Calculated properties

Ga2Al4Sb3As3 (P3m1, No. 156) by PET-OMat-S (machine-learned potential) => V/N 26.7 Å3/atom
Cu4Sn2BiSb (F222, No. 22) by DFT (PBEsol) => V/N 19.6 Å3/atom